{"compound": "nickel thioindate", "space_group": "#12", "method": "HSE12", "computed band gap E_g [eV]": 1.84}
{"compound": "osmium monoboride", "space_group": "#71", "method": "DFT-PBEsol", "computed band gap E_g [eV]": 0.00}
{"compound": "SnS2", "space_group": "R-3m", "method": "hybrid DFT (HSE06)", "computed band gap E_g [eV]": 1.96, "experiment": "SnS2 (hexagonal, P-3m1): band gap 2.22 eV (300 K)"}
{"compound": "HfSnS3Se", "space_group": "#8", "system": "in the unit cell of HfPtS3Se", "method": "HISS", "computed band gap E_g [eV]": 1.49}